HSE06 hybrid DFT predicts that BaFe2C2 (I4/mmm) (+1.5% biaxial strain in the (001) plane) has a computed band gap of 0.0 eV. HISS predicts that HfZr2Zn3 (P4/mmm) has a computed band gap of 0.0 eV. r²SCAN+rVV10 gives monoclinic Br6InY (C2) a formation enthalpy of -1.8 eV atom⁻¹. r2SCAN meta-GGA predicts that cubic F6FeLa (Fm-3m) ((110) biaxial strain, ε = -0.8%) (remark: without LO-TO splitting) has a top zone-centre optical mode of 616 cm⁻¹. HSE03 gives trigonal F6LiRbZn (P312) (in the RbLiHgF6 lattice) a computed band gap of 0.0 eV. r2SCAN meta-GGA predicts that tetragonal ClK2ORb (P4/mbm) has a strong optical absorption onset E_onset at 10 μm⁻¹ of 4.216 eV, a power reflection coefficient at 589 nm of 6.847 %, a 589 nm refractive index of 1.703, an Im(ñ) at 589 nm of 0.083, a 193 nm refractive index of 1.651 and an Im(ñ) at 193 nm of 0.368. optB88-vdW gives cubic Re4ScTi (F-43m) a formation enthalpy of -0.3 eV atom⁻¹. DFT (PBEsol) gives tetragonal Ca2O6PtTi (I4/m) a V/N of 11 Å^3/atom. HSE06 hybrid DFT gives trigonal As2BaCu2Sr (P-3m1) a Voigt–Reuss–Hill shear modulus of 41.37 GPa, a VRH Young's modulus of 99.89 GPa, an elastic constant C11 of 130.3 GPa, an elastic constant C12 of 29.86 GPa, an elastic constant C13 of 27.80 GPa and an elastic constant C33 of 88.69 GPa. r2SCAN meta-GGA predicts that monoclinic LuO3Sc (P2_1/m) has a computed band gap of 4.4 eV. DFT (PBEsol) gives tetragonal EuILa2O4 (P4/mmm) a bulk modulus of 58 GPa. M06-HF gives tetragonal Al6BGaN8 (P-4m2) (+2% equibiaxial strain in (001), other strain components zero) a computed band gap of 9.8 eV. r2SCAN meta-GGA gives BeZn2S3 (Imm2) (at 6 GPa) an a-axis length of 3.593 Å, a length of lattice vector b of 10.82 Å, a lattice parameter c of 5.138 Å, a calculated density of 3.925 g/cm^3, an average nearest-neighbour interatomic distance of 2.141 Å and a shortest Be–X distance (X in the first shell) of 2.062 Å. r2SCAN meta-GGA predicts that hexagonal Ni2W (P6/mmm) has a bulk modulus of 275 GPa. DFT (PBEsol) predicts that tetragonal AuMgY2 (P4/mmm) has an elastic constant C13 of 43.66 GPa, an elastic constant C33 of 66.89 GPa, an elastic constant C44 of 34.74 GPa, a free-carrier plasma energy averaged over all directions of 3.556 eV, a Drude ħω_p (ab-plane component) of 3.756 eV and an intraband plasma frequency ωp (E ∥ c) of 3.117 eV. HSE06 hybrid DFT predicts that orthorhombic Al2NP (Pmc2_1) ((010) biaxial strain, ε = -3%) has a computed lowest direct bandgap of 1.378 eV.